| Compound | Symmetry | Theory | Remark | Result |
|---|---|---|---|---|
| monoclinic La8Au2Zn | #12 | DFT (r2SCAN) | - | formation energy per atom -0.4 eV per atom |
| cubic Rb6SrCl8 | #225 | r2SCAN+rVV10 | - | conduction-band density-of-states effective mass 0.46 m0; effective density of states in the conduction band at room temperature 7.9e+18 cm⁻³; energy offset of the second conduction band from the first 1.02 eV; effective mass (holes) 8.0 m0; hole DOS mass mdh 14 m0; effective DOS Nv (T = 300 K) 1.3e+21 cm⁻³ |
| cubic Ba2DyNbO6 | #225 | r2SCAN shifted to the HSE06 gap | 4f levels left out | zero-frequency electronic refractive index 2.06; electronic contribution to the dielectric constant 4.23; n(589 nm) 2.10; Abbe number Vd 31; direct absorption onset at α = 1 μm⁻¹ 4.71 eV; calculated excess of the optical onset over the energy gap 0.22 eV |
| rhombohedral BaAu2In | #166 | DFT (r2SCAN) | - | Im ε_inter at ħω = 3 eV 6.0; Im ε_inter at ħω = 5 eV 4.8 |
| melilite-type Sr2MnGe2OS6 | - | DFT (r2SCAN) | - | mean Bader charge on strontium atoms 1.60 e; mean Bader charge on manganese atoms 1.26 e; mean Bader charge on germanium atoms 1.66 e; mean Bader charge on oxygen atoms -1.33 e; mean Bader charge on sulfur atoms -1.07 e |
| orthorhombic Ag2SnGeSe4 | #31 | r2SCAN+rVV10 | - | dNN(Ge–Se) 2.35 angstrom; dNN(Ag–Se) 2.64 angstrom; dNN(Sn–Se) 2.72 angstrom |
| monoclinic Ba3Ce2ZrAs6 | #12 | r2SCAN+rVV10 | - | mh* along b 0.81 m0; hole effective mass along [100] 0.81 m0; hole effective mass perpendicular to the ab plane 1.3 m0 |
| rhombohedral Rb4Ce3NpS8 | #166 | r2SCAN+rVV10 shifted to the HSE06 gap | - | zero-frequency electronic refractive index 2.13; electronic contribution to the dielectric constant 4.55; n(589 nm) 2.33; long-wavelength Δn 0.170; birefringence at 589 nm 0.311; direct absorption onset at α = 1 μm⁻¹ 2.14 eV |
| henmilite Ca2Cu[B(OH)4]2(OH)4 | #2 | DFT (r2SCAN) | - | pressure derivative of the band gap -12.7 meV/GPa; calculated band gap volume deformation potential 0.58 eV; calculated volume deformation potential of the minimum direct band gap 0.27 eV; incompressibility K 45.8 GPa |
| triclinic Li5VO4 | #2 | r2SCAN+U | - | formation energy per atom -2.2 eV per atom |
| orthorhombic Ta3Nb4Pd | #47 | DFT (r2SCAN) | - | density of states at the Fermi energy including spin-orbit interaction 0.90 per eV per atom |
| rhombohedral RbTlAl2Cl8 | #148 | r2SCAN+rVV10 | - | mean Bader basin volume V_Bader of Rb 28.8 Å^3; mean Bader basin volume V_Bader of Tl 33.3 Å^3; mean Bader basin volume V_Bader of Al 4.5 Å^3; mean Bader basin volume V_Bader of Cl 34.4 Å^3 |